Formula; System; Theory; Remark; Infrared intensity per cell, sum of the two in-plane polarizations [km/mol]
amorphous SiO₂ surface with 4.1 OH groups per nm²; "band of the antisymmetric Si-C stretch of CH3 bonded to Si (mixed with the skeletal bend at Si bonded to two C, Cl and O; one mode per cell) at the reacting site after the step O-H* + SiMe3Cl → O-SiMe2Cl* + CH4, 1.5 nm² surface cell"; PBEsol; "not checked against measurements; one small patch, and a learned potential made the glass; the product may have lower forms; rough, from few k-points"; 140